First-principles data

MgCdZnO3 (P3m1)
functional: DFT (PBEsol)
Voigt–Reuss–Hill shear modulus: 67.01 GPa
Young's modulus (Voigt–Reuss–Hill average): 176.6 GPa
elastic stiffness constant C11: 251.6 GPa
elastic stiffness constant C12: 116.0 GPa
elastic stiffness constant C13: 108.3 GPa

Mg3H2Cl4, (100)-oriented slab, about 7 Å thick (on the ordered crystal's own axes), with F for the outermost Cl
functional: HSE06@PBE
ionisation energy: 7.58 eV

Zn3Cd5S4Se2Te2 (Cm)
functional: DFT-LDA
remark: doubtful: it includes the strain energy of another functional's geometry
excess enthalpy over a mechanical mixture of Pm Cd4S2SeTe and Pm Zn4S2SeTe: 7.387 meV/atom

TaMoSe4 (Pmmn)
functional: PBE+D3(BJ)
computed band gap Eg: 0.00 eV

vacancy-ordered double perovskite Rb2TeCl6 (Fm-3m), (111) facet, 18.3 Å film
functional: DFT (PBEsol)
EA: 3.58 eV

Li2AgBr3 (C2/m)
functional: DFT (PBE)
shortest interatomic distance d_min: 2.749 Å

K5Sr2Sb3 (I4/mmm)
functional: DFT-LDA
computed band gap Eg: 0.45 eV

SrCaF4 (P4/mmm), (101) surface, 12.9 Å film
functional: PET-MAD-S 1.6+D3(BJ) (machine-learned potential)
surface energy γ: 0.56 J/m^2